Computed values

MgNb₃ [Pm3̄n, #223]
functional: PET-OMAD-S (machine-learned potential)
remark: without LO-TO splitting
highest Γ-point phonon frequency: 300 1/cm

Sr₂GaTaO₆ [I4/m, #87]
functional: PBEsol
remark: without LO-TO splitting
highest Γ-point phonon frequency: 836 1/cm

SnSi₇C₈ [R3m, #160]
functional: PET-OMAD-S (machine-learned potential)
remark: without LO-TO splitting
highest Γ-point phonon frequency: 896 1/cm

MgY2NiAu [Cmmm]
functional: PET-OMat-S (machine-learned potential)
remark: without LO-TO splitting
highest Γ-point phonon frequency: 218 1/cm

Ag₂Y [Fd3̄m, #227]
functional: PET-OMat-S (machine-learned potential)
remark: without LO-TO splitting
highest Γ-point phonon frequency: 199 1/cm

Na₃PSe₄ [I4̄3m, #217], with the lattice vectors of Na₃SbSe₄
functional: PBE
remark: without LO-TO splitting
highest Γ-point phonon frequency: 391 1/cm

Sc₃Ga₂N₅ [I4/mmm, #139]
functional: PBE
remark: without LO-TO splitting
highest Γ-point phonon frequency: 674 1/cm

AgScF₄ [R3̄m, #166], with the lattice vectors of NaScF₄
functional: PBE
remark: without LO-TO splitting
highest Γ-point phonon frequency: 484 1/cm

InSe, sheet, +3% biaxial strain in its plane
functional: LDA
remark: without LO-TO splitting
highest Γ-point phonon frequency: 221 1/cm

ScPO₄ [I4̄, #82]
functional: r2SCAN
remark: without LO-TO splitting
highest Γ-point phonon frequency: 1104 1/cm

CdZnO₂ [P4̄m2, #115]
functional: PET-OMAD-S (machine-learned potential)
remark: without LO-TO splitting
highest Γ-point phonon frequency: 492 1/cm

FePd [Pm3̄m, #221]
functional: MEAM (force field)
remark: not the ground state; without LO-TO splitting
highest Γ-point phonon frequency: 244 1/cm